First-principles data

PdSeS (P212121), (100) slab, 8.4 Å slab by hybrid DFT (HSE06) (remark: doubtful: the step to a band edge, which was taken from another method's bands, may not hold here) => valence band maximum below the vacuum level 5.42 eV
Si2N2O (Cmc21), (010) surface, 5.5 Å film by PBEsol+D3(BJ) => valence band maximum below the vacuum level 6.38 eV
hexagonal GaInO3 (P63/mmc), (10-10) slab, 8.6 Å slab by DFT (PBEsol) => valence band maximum below the vacuum level 6.14 eV
BaGa2As2 (P21/c), (010) surface, 10.1 Å film by PBE0@PBE => valence band maximum below the vacuum level 4.68 eV
ordered Sb2Se1.5Te1.5 (Pmn21), ultrathin sheet, 1-layer slab by DFT-LDA => valence band maximum below the vacuum level 4.70 eV
ordered W0.5Mo0.5Te2 (Cm), ultrathin sheet, N = 4 layers by DFT-LDA (remark: doubtful) => valence band maximum below the vacuum level 5.07 eV
ordered AlAs0.5Sb0.5 (P3m1), (11-20) slab, 10.4 Å slab by PBE+D2 => valence band maximum below the vacuum level 5.00 eV
TiZrPb2O6 (Amm2), (010) slab, 8.0 Å slab by BLYP => valence band maximum below the vacuum level 5.03 eV
Sn2GeSe6 (C2/m), ultrathin sheet, N = 2 layers by DFT-LDA => valence band maximum below the vacuum level 5.83 eV
ScKO2 (R-3m), (11-20) slab, 4.8 Å slab by hybrid DFT (HSE06) => valence band maximum below the vacuum level 4.51 eV
Bi2O2Se (I4/mmm), (101) slab, 3.7 Å slab by DFT (r2SCAN) => valence band maximum below the vacuum level 5.25 eV [observed: Bi2O2Se (I4/mmm): ionisation energy 5.1 eV (n-type, valence band level)]
MgO (Fm-3m), (001) surface, 10.4 Å film by DFT (r2SCAN) => valence band maximum below the vacuum level 5.45 eV [observed: MgO (Fm-3m): ionisation energy 6.7 eV (MIES)]